* baddeleyite-type HfO$_2$, O vacancy (VO), charge +1, spin 1/2, on the O site with 3 Hf at a mean 2.08 Å, about C1 symmetry, nucleus: O with 4 Hf at 2.11 to 2.29 Å, 6.03 Å from the atom with the most spin: HSE06 isotropic ¹⁷O hyperfine coupling a -13.7 MHz, axial ¹⁷O hyperfine coupling b (A∥ = a + 2b) -1.48 MHz, quadrupole coupling eQVzz/h of ¹⁷O -1.07 MHz, field-gradient asymmetry η 0.51, net spin on the atom (in its Voronoi cell) 0.010 electrons, net s spin on the atom (in its PAW sphere) 0.002 electrons
* wurtzite BeO (P6$_3$mc, hexagonal), H-for-O substitution (HO), q = -1, H relaxed off-site to a vacancy–interstitial-like geometry, no electron–phonon scattering, defect density 1e20 cm⁻³, isotropic average: HSE06 (partly with r2SCAN force constants) + T-matrix and Boltzmann transport (remark: the same calculation in r2SCAN missed its lab check on dopants that give free carriers; the defect's scattering is probably a little low) lattice thermal conductivity at 300 K (free paths limited by boundaries to 20 nm) 41.7 W/(m K), lattice thermal conductivity at 300 K (free paths limited by boundaries to 100 nm) 83.3 W/(m K), lattice thermal conductivity at 300 K (free paths limited by boundaries to 1000 nm) 129 W/(m K)
* α-quartz O$_2$Si, defect pair of a C-for-O substitution and a C-for-Si substitution (CO–CSi), charge +1, spin 1/2, about C1 symmetry, nucleus: C with 1 O at 1.33 Å, 1 C at 1.45 Å and 1 Si at 1.93 Å, part of the defect and with the most spin: HSE06 principal ¹³C hyperfine value (smallest in size) 22.6 MHz, principal ¹³C hyperfine value (middle in size) 24.1 MHz, principal ¹³C hyperfine value (largest in size) 201 MHz, core-polarization part of the isotropic ¹³C hyperfine coupling -68.1 MHz
* beta-Si3N4 (P63/m), C on Si's site next to P on Si's site, charge +1, Cs symmetry, atom: the defect's P, with 4 N as neighbours: r²SCAN single-atom (Einstein) wavenumber (stiffest axis, with all other atoms held) 743 cm-1, single-atom (Einstein) wavenumber (middle axis, with all other atoms held) 598 cm-1, single-atom (Einstein) wavenumber (softest axis, with all other atoms held) 574 cm-1
* adatom of Se on the Se face on free-standing monolayer WSSe (Janus 2H): HSE06 most stable charge with Fermi level in mid gap 0.00 e, only stable charge 0.00 e
* amorphous gallium zinc oxide with an atomic Ga:Zn ratio of 1:2, Zn atom (bonded to 4 O; 3.69 Å from the defect) at an O vacancy (charge 0; the missing O was bonded to 4 Zn; nearest metals Zn at 1.5 Å, Zn at 1.5 Å, Zn at 1.8 Å, Ga at 2.9 Å and Zn at 3.0 Å): r²SCAN (remark: not checked against measurements; a learned potential made the glass; with the core hole its sign may differ) initial-state Zn 1s binding-energy shift (relative to its element's mean in the defect-free film) 0.46 eV, initial-state Zn 1s binding-energy shift (relative to the same atom without the defect) -0.27 eV
* Cu/Cu(111), single adatom at a B-type step with alternating Cu and Bi edge atoms: RPBE (remark: the same calculation in r2SCAN+rVV10 missed its lab check on barriers; the adatom is metastable, as it's lower once it enters or rearranges the surface; it may sink or react before it hops; the added element's arrangement is assumed) hopping barrier on the upper terrace 0.066 eV, barrier for descending the step by a hop, from its upper edge 0.928 eV, Ehrlich-Schwoebel barrier by a hop (descent saddle less terrace saddle) 0.862 eV, barrier for descending the step by exchange, from its upper edge 0.224 eV, Ehrlich-Schwoebel barrier by exchange (descent saddle less terrace saddle) 0.158 eV
* aqueous half-reaction [RuF(OH)(H2O)4]²⁺ + H⁺ + e⁻ ⇌ [RuF(H2O)5]²⁺: ωB97M-V/C-PCM//B3LYP-D4 with no outer waters (remark: the same calculation in ωB97M-V/SMD missed its lab check) standard reduction potential vs SHE 1.87 V